α-Al₂O₃, Ga–H defect pair (Ga_Al–Hᵢ), charge 0, spin 1/2, about C3 symmetry, nucleus: Al with 6 O at 1.85 to 1.98 Å, 3.67 Å from the atom with the most spin, mean of 3 alike, the lower in isotropic coupling's size of 2 such by r2SCAN on HSE06 geometries (remark: this charge is never the stable one) => ²⁷Al nuclear quadrupole coupling constant (NQCC) 2.07 MHz, Voronoi spin population of the atom 0.001 electrons
wurtzite AlN [P63mc], Si on Al's site next to interstitial N, charge +1, spin 1/2, about Cs symmetry, nucleus: Al with 5 N at 1.90 to 2.17 Å, 2.17 Å from the atom with the most spin by DD-PBE0 on HSE06 geometries (remark: the sign means little, as η is near 1) => ²⁷Al nuclear quadrupole coupling constant (NQCC) -3.60 MHz